NbS₂, isolated sheet
functional: DFT (PBE)
electronic DOS in a window of about ±0.2 eV centered on the Fermi energy: 0.623 states/eV per atom
mean 2D Young's modulus: 85.00 N/m